DFT results

According to PBE, the Hf2CN (100) surface [C2/m, monoclinic] (t_film = 14.6 Å) has a γ_surf of 3.22 J/m2. At the PBE level, the Ru5Ni (100) surface [Pmn21, orthorhombic] (t_film = 5.4 Å) shows a γ_surf of 3.04 J/m2. According to PET-OMAD-S (machine-learned potential), the hexagonal close-packed aluminum (11-20) surface (t_film = 10.0 Å) has a γ_surf of 1.09 J/m2. In the lab, Al (Fm-3m) shows a mean surface energy of 1.14 J/m² (in ultra high vacuum or helium). At the PBEsol level, the (001) surface of rock-salt RbF [Fm-3m] (8.6 Å film) (remark: doubtful: it includes the strain energy of another functional's geometry) shows a γ_surf of 0.17 J/m2.